DFT results

At the r²SCAN+rVV10 with HSE06 band edges level, cubic BaNbO3(110) on top of monoclinic AlWO4(20-1) (remark: this method failed a lab check: a barrier's change between two metals on one substrate) shows a φ_Bn of 0.351 eV and a φ_Bp of 1.98 eV. At the r²SCAN+rVV10 with HSE06 band edges level, hexagonal Ti(0001) on top of tetragonal KAgO(101) (remark: this method failed a lab check: a barrier's change between two metals on one substrate) shows a φ_Bn of 0.761 eV and a φ_Bp of 2.20 eV. At the r²SCAN with HSE06 band edges level, the Nb–Ga2AsSb(001) interface (remark: this method failed a lab check: a barrier's change between two contacts on one III–V crystal; this method failed a lab check: a barrier's change between two nitrides or other such compounds on Si or Ge) shows a φ_Bn of 0.151 eV and a φ_Bp of 0.260 eV. According to r²SCAN+rVV10 with HSE06 band edges, the TiN(100)/GeSe monolayer junction (remark: this method failed a lab check: a barrier's change between two contacts, against spectra) has a φ_Bn of 0.190 eV and a φ_Bp of 1.68 eV. At the r²SCAN+rVV10 with HSE06 band edges level, L21 Co2FeSi(110) on top of fluorite-type HgF2(110) (remark: this method failed a lab check: a barrier's change between two metals on one substrate) shows a φ_Bn of -0.326 eV and a φ_Bp of 2.81 eV. At the r²SCAN+rVV10 with HSE06 band edges level, hexagonal TaS2(0001) on top of hexagonal GaN(11-20) (remark: this method failed a lab check: a barrier's change between two metals on one substrate) shows a φ_Bn of 2.37 eV and a φ_Bp of 0.827 eV. According to r²SCAN with hybrid band edges, amorphous Al0.5Si0.5N1.17 on 4H-SiC (remark: a learned potential made the glass; this method failed a lab check: barrier for electrons) has a ΔE_c (barrier for electrons) of 1.14 eV. According to r²SCAN+rVV10 with HSE06 band edges, a film of Mo(110) on La2SiO5(100) has a φ_Bn of 2.19 eV. At the r²SCAN+rVV10 with HSE06 band edges level, fcc Au(111) on top of zinc-blende ZnTe(111)A, lattice match 4 (remark: this method failed a lab check: a barrier's change between two metals on one substrate) shows a φ_Bn of 1.43 eV and a φ_Bp of 0.599 eV. In the lab, Au on ZnTe shows a Schottky barrier for holes of 0.65 eV. At the r²SCAN+rVV10 with HSE06 band edges level, R-3m Bi3Se4(0001) on R-3c Al2O3(0001) (remark: this method failed a lab check: a barrier's change between two metals on one substrate) shows a φ_Bn of 6.26 eV and a φ_Bp of 1.93 eV. According to r²SCAN+rVV10 with HSE06 band edges, a film of Rh(001) on LaInO3(001) has a φ_Bn of 1.68 eV. According to r²SCAN+rVV10 with HSE06 band edges, Fm-3m Ni(111) on Fm-3m MgO(100) (remark: this method failed a lab check: a barrier's change between two metals on one substrate) has a φ_Bn of 3.28 eV and a φ_Bp of 3.42 eV. At the r²SCAN+rVV10 with HSE06 band edges level, body-centered tetragonal In(101) on top of cubic Si(111) (remark: this method failed a lab check: a barrier's change between two metals on one substrate) shows a φ_Bn of 0.743 eV and a φ_Bp of 0.373 eV. Measurements on In on Si find a Schottky barrier for electrons of 0.66 eV (n-type Si, electrochemically deposited polycrystalline metal, I-V). According to r²SCAN+rVV10 with HSE06 band edges, hexagonal Ho(10-10) on top of hexagonal AlN(11-20), lattice match 4 (remark: this method failed a lab check: a barrier's change between two metals on one substrate; 4f levels left out) has a φ_Bn of 2.33 eV and a φ_Bp of 3.32 eV. According to r²SCAN+rVV10 with HSE06 band edges, Fm-3m Au(111) on Fm-3m NaI(100), fit 2 (remark: this method failed a lab check: a barrier's change between two metals on one substrate) has a φ_Bn of 2.65 eV and a φ_Bp of 1.82 eV. According to r²SCAN+rVV10 with HSE06 band edges, fcc Pt(100) on top of cubic CsF(100) (remark: this method failed a lab check: a barrier's change between two metals on one substrate) has a φ_Bn of 3.38 eV and a φ_Bp of 3.96 eV.